| Crystal | Case | Theory | Remark | Result |
|---|---|---|---|---|
| a-InGaZnO (In:Ga:Zn = 1:1:2) | Zn atom (bonded to 4 O; 3.46 Å from the defect) at an O vacancy holding one H (charge +1; as H on metal; the missing O was bonded to 1 In, 1 Ga and 2 Zn; nearest metals Ga at 1.8 Å, Zn at 2.2 Å, In at 2.5 Å, Zn at 2.9 Å and Ga at 3.2 Å) | LAK on r2SCAN geometries | such values missed their lab check; a learned potential made the glass; the sign means little, as η is near 1 | C_Q(⁶⁷Zn) 17.6 MHz |
| amorphous indium zinc oxide with an atomic In:Zn ratio of 1:3 | O atom (bonded to 2 In and 2 Zn; 3.28 Å from the defect) at an O vacancy holding two H (charge 0; as two H on metals; the missing O was bonded to 3 In and 1 Zn; nearest metals In at 1.7 Å, Zn at 2.3 Å, In at 2.4 Å, In at 2.7 Å and In at 3.6 Å) | LAK on r2SCAN geometries | such values missed their lab check; a learned potential made the glass | C_Q(¹⁷O) 2.11 MHz |